Compound & Space group & Theory & Result \\
\hline
LaAg4Al & Cmmm, orthorhombic & r2SCAN meta-GGA & C11 136 GPa; C12 57.3 GPa; C13 66.7 GPa; C22 132 GPa; C23 63.0 GPa; C33 146 GPa \\
HfTaMn4 & P-6m2, hexagonal & r2SCAN meta-GGA & mean Bader effective charge Q_B of Hf 1.28 e; mean Bader effective charge Q_B of Ta 0.41 e; mean Bader effective charge Q_B of Mn -0.42 e \\
ZrTi2Ir2In3 & Amm2, orthorhombic & r2SCAN meta-GGA & electric field gradient V_zz at Zr 10.8 ×10²¹ V/m²; electric field gradient asymmetry η at the zirconium nucleus 0.41; abs(C_Q) for Zr 45.9 MHz; highest-frequency Zr NQR line 13.4 MHz; electric field gradient V_zz at Ti 5.18 ×10²¹ V/m²; electric field gradient asymmetry η at the titanium nucleus 0.41 \\
LaMg14Al & P-6m2 & r2SCAN meta-GGA & plasma energy ħω_p 3.68 eV; rms electron group velocity at E_F 4.83 ×10⁵ m/s; ρ_0λ product 20.7 ×10⁻¹⁶ Ω m²; smallest intraband plasma frequency 2.87 eV; maximum Drude plasma frequency 4.03 eV; product of bulk resistivity and mean free path (ρ_0λ) along the optimal axis 17.8 ×10⁻¹⁶ Ω m² \\
SrLaCuTeSe2 & Cmcm, orthorhombic & r2SCAN+rVV10 & abs(C_Q) for La 21.6 MHz; highest-frequency La NQR line 4.56 MHz; electric field gradient V_zz at Cu 1.25 ×10²¹ V/m²; electric field gradient asymmetry η at the copper nucleus 0.86; abs(C_Q) for Cu 6.65 MHz; highest-frequency Cu NQR line 3.71 MHz \\
Ag5Cl2F3 & C2/m, monoclinic & r2SCAN shifted to the HSE06 gap & calculated E_onset − E_g 1.00 eV; absorption threshold for vertical transitions at α = 10 μm⁻¹ 3.91 eV; absorption coefficient at 589 nm from direct transitions 0.18 per μm; ideal solar conversion efficiency of a 0.5 micron thick PV cell without phonon-assisted absorption 9.0 % \\
La2Ni3RhSn4 & P-4m2, tetragonal & r2SCAN meta-GGA & DOS(E_F) (with SOC) 0.56 per eV per atom \\
Gd2Pt & Pnma & r2SCAN meta-GGA & net magnetization 5.1 μ_B/atom \\
ScNbRu2 & P4/mmm, tetragonal & r2SCAN meta-GGA & real relative permittivity (n² − k²) at 633 nm 18; ε″(633 nm) 31 \\
KLiAgCl3 & P21/m, monoclinic & r2SCAN+rVV10 & calculated smallest direct gap 3.33 eV \\
SrMo3O6(PO4)2 & P21/m, monoclinic & r2SCAN+U & C11 94.8 GPa; C12 25.2 GPa; C13 53.7 GPa; C22 211 GPa; C23 25.7 GPa; C33 191 GPa \\
TmYAg2Te4 & Cmm2, orthorhombic & r2SCAN+rVV10 & electron m* (∥ c) 0.39 m_e; conduction-band effective mass along b 0.58 m_e; electron effective mass along a 1.8 m_e \\